Calculated properties

GFN1-xTB (tight binding) run on rutile TiO2 (P42/mnm), at 4.5 GPa finished: H − H(Fd-3m) = -451.1 meV atom⁻¹